Computed values

HSE06 gives cubic TiIrCu$_4$ (F$\bar{4}$3m, no. 216) a theoretical band gap of 0.0 eV.